First-principles data

With LAK on r2SCAN geometries, we obtain for an In atom (bonded to 4 O; 3.65 Å from the defect) at an O vacancy with one H 2.6 Å away (charge -1; as H on metal; the missing O was bonded to 4 In; the metals nearest to the vacant site are In at 1.8 Å, In at 2.1 Å, In at 2.3 Å, In at 3.0 Å and In at 3.9 Å) in In2O3 (amorphous) (remark: such values missed their lab check, which had only other elements; a learned potential made the glass; it may ionize in a larger cell; metals trap two of the electrons, and in HSE06 such forms are almost never as stable as charge +1) a C_Q(¹¹⁵In) of 381 MHz. Calculations on an In atom (bonded to 6 O; to 7 O without the defect; 2.21 Å from the defect) at an O vacancy holding one H (charge -1; as H on metal; the missing O was bonded to 2 In and 2 Ga; nearest metals Ga at 1.9 Å, In at 2.1 Å, In at 2.2 Å, Ga at 2.3 Å and Ga at 3.6 Å) in amorphous In-Ga oxide (In:Ga = 1:1) with LAK on r2SCAN geometries (remark: such values missed their lab check, which had only other elements; a learned potential made the glass; metals trap two of the electrons, and in HSE06 such forms are almost never as stable as charge +1) yield a C_Q(¹¹⁵In) of -115 MHz. With r2SCAN, we obtain for an In atom (bonded to 5 O; to 6 O without the defect; 2.59 Å from the defect) at an O vacancy (charge 0; the missing O was bonded to 2 In, 1 Ga and 1 Zn; nearest metals Zn at 1.7 Å, Ga at 2.0 Å, In at 2.4 Å, In at 2.6 Å and Ga at 3.2 Å) in amorphous oxide with a metal composition of In:Ga:Zn = 4:1:1 (remark: such values missed their lab check, which had only other elements; a learned potential made the glass; the sign means little, as η is near 1) a C_Q(¹¹⁵In) of 250 MHz and an asymmetry ηQ of the quadrupole coupling tensor of 0.95. Calculations on an In atom (bonded to 5 O; 3.87 Å from the defect) at an O vacancy with one H 3.7 Å away (charge -1; as H on metal; the missing O was bonded to 1 In and 2 Zn; the metals nearest to the vacant site are Zn at 1.7 Å, In at 1.8 Å, Zn at 1.8 Å, Zn at 3.0 Å and In at 3.4 Å) in a-InZnO (In:Zn = 2:1) with HSE06 on r2SCAN geometries (remark: such values missed their lab check, which had only other elements; a learned potential made the glass; it may ionize in a larger cell; metals trap two of the electrons, and in HSE06 such forms are almost never as stable as charge +1) yield a C_Q(¹¹⁵In) of 167 MHz. Calculations on an In atom (bonded to 5 O; 3.62 Å from the defect) at an O vacancy with one H 2.9 Å away (charge -1; as H on metal; the missing O was bonded to 1 In, 1 Ga and 2 Zn; the metals nearest to the vacant site are Ga at 1.7 Å, In at 1.9 Å, Zn at 2.2 Å, Zn at 2.3 Å and In at 3.6 Å) in amorphous In-Ga-Zn oxide (In:Ga:Zn = 3:2:1) with HSE06 on r2SCAN geometries (remark: such values missed their lab check, which had only other elements; a learned potential made the glass; it may ionize in a larger cell; metals trap two of the electrons, and in HSE06 such forms are almost never as stable as charge +1) yield a C_Q(¹¹⁵In) of -210 MHz. With HSE06 on r2SCAN geometries, we obtain for an In atom (bonded to 6 O at 2.05 to 2.42 Å) in amorphous oxide with a metal composition of In:Ga:Zn = 2:1:2 (no defects, quench #7) (remark: such values missed their lab check, which had only other elements; a learned potential made the glass) a C_Q(¹¹⁵In) of -170 MHz. With r2SCAN, we obtain for an In atom (bonded to 6 O at 2.06 to 2.65 Å) in a-InGaO (In:Ga = 2:1) (no defects, quench #8) (remark: such values missed their lab check, which had only other elements; a learned potential made the glass; the sign means little, as η is near 1) a C_Q(¹¹⁵In) of 220 MHz and an asymmetry ηQ of the quadrupole coupling tensor of 0.94. With HSE06 on r2SCAN geometries, we obtain for an In atom (bonded to 6 O; 3.31 Å from the defect) at an O vacancy holding two H (charge +2; as one H on metal and a hydroxyl; the missing O was bonded to 2 In and 2 Ga; nearest metals Ga at 1.8 Å, In at 2.4 Å, Ga at 2.4 Å, In at 2.4 Å and Ga at 3.4 Å) in a-InGaO (In:Ga = 3:1) (remark: such values missed their lab check, which had only other elements; a learned potential made the glass) a C_Q(¹¹⁵In) of 141 MHz.